DFT results

crystal	case	functional	remark	result
otherwise H-covered Si(110)	band of the scissor of SiH2 bonded to Cl and Ge (one mode per cell) at the reacting site before the step SiH2Cl* → SiH* + HCl(g) (at two bonded surface atoms (Ge-SiH2Cl and Ge-H)), 1.3 nm² cell	rev-vdW-DF2	not checked against measurements	IR intensity per cell from the dynamic dipole normal to the surface 5.2 km/mol
a-SiO2 (4.1 OH/nm²)	band of the umbrella of CH3 bonded to C (one mode per cell) at the reacting site after the step O-H* + Si(nPr)(OMe)3 → O-Si(nPr)(OMe)2* + MeOH, supercell cross-section 1.5 nm²	rev-vdW-DF2	not checked against measurements; one small patch, and a learned potential made the glass; the product may have lower forms	IR intensity per cell from the dynamic dipole normal to the surface 0.8 km/mol
Si0.5Ge0.5(100)-(2×1), with one H on each dimer atom	band of the bend of GeH bonded to Ge and two Si (mixed with the bend of GeH bonded to two Ge and Si; 4 modes per cell), 1.2 nm² cell	DFT-PBEsol	not checked against measurements; one random arrangement of the alloy	IR intensity per cell from the dynamic dipole normal to the surface 0.6 km/mol
β-Si3N4(0001) surface terminated with 6.0 NH2 and 6.0 NH per nm²	band of the rock of NH2 bonded to Si (7 modes per cell) at the reacting site before the step N-H* + MoF6 → N-MoF5* + HF, supercell cross-section 1.5 nm²	r2SCAN+rVV10	not checked against measurements	IR intensity per cell from the dynamic dipole normal to the surface 33 km/mol
hydroxyl-terminated α-Al2O3(0001) (15.3 μ-OH/nm²)	band of the O-H stretch of weakly hydrogen-bonded OH bonded to two Al (one mode per cell) at the reacting site before the step O-HfCl3* + H2O → O-HfCl2(OH)* + HCl (earlier: HfCl4 binds at O-H and loses Cl as HCl), supercell cross-section 1.4 nm²	DFT-PBEsol	not checked against measurements; rough, from few k-points	infrared band strength per cell, summed over the two in-plane axes 120 km/mol
bare Cu(111)	band of the skeletal bend at CH bonded to two C (mixed with the skeletal bend at CH bonded to two C and Cu; the 4th highest in wavenumber of 5 such; one mode per cell) at the reacting site after the step aniline → NHPh* + H* (aniline dissociates at a bond to H), 0.9 nm² cell	rev-vdW-DF2	not checked against measurements; the product may have lower forms	IR intensity per cell from the dynamic dipole normal to the surface 0.0 km/mol
hydroxylated (-111)-oriented monoclinic HfO2 surface with 2.3 × 10¹⁴ terminal and 2.3 × 10¹⁴ bridging OH per cm²	band of the rock of CH3 bonded to C (mixed with the C-C stretch of CH3 bonded to C; the lower in wavenumber of 2 such; one mode per cell) at the reacting site after the step OH* + EtSH → SEt* + H2O, supercell cross-section 1.3 nm²	DFT-PBEsol	not checked against measurements; the product may have lower forms; rough, from few k-points	infrared band strength per cell, summed over the two in-plane axes 9.4 km/mol
uncovered (0001) face of ruthenium	band of the rock of CH3 bonded to N (mixed with the antisymmetric N-C stretch of CH3 bonded to N; the 2nd highest in wavenumber of 4 such; 13 modes per cell) at the reacting site after the step Hf(NMe2)4 → Hf(NMe2)3* + NMe2*, supercell cross-section 1.0 nm²	rev-vdW-DF2	not checked against measurements; the product may have lower forms	IR intensity per cell from the dynamic dipole normal to the surface 4.9 km/mol